Computed values

Task: estimate the DFT-HSE06 result for C12H10Cl2N2 (P21/c).
Answer: calculated direct band gap 4.03 eV and calculated band gap with SOC 4.03 eV